First-principles data

Task: estimate the r2SCAN result for Ti₂FeIr₂PdTl₂ (space group P4̄m2).
Answer: formation enthalpy -0.1 eV/atom

Q: What does HSE06+D3 give for C4H9AsO4S (space group Pc)?
A: The ρ_calc is 1.758 g/cm^3, the nearest-neighbor distance averaged over all atoms is 1.269 Å, the cell length a is 7.283 Å, the lattice parameter b is 5.235 Å, the cell parameter along the c axis is 13.20 Å and the lattice angle β of the conventional cell is 121.1 degrees.